| Compound | System | Functional | Effective coordination number around Mo | d_mean(Mo), bond length [angstrom] | Effective coordination number around Hf | d_mean(Hf), bond length [angstrom] | Effective coordination number around O | d_mean(O), bond length [angstrom] |
|---|---|---|---|---|---|---|---|---|
| nonpolar Pbcn HfO2 with cation-site fractions of 12.5% Mo and 6.25% compensating vacancies | zero pressure, one Hf26Mo4O64 SQS | r2SCAN+rVV10 | 4.6 | 1.853 | 5.7 | 2.071 | 2.6 | 2.028 |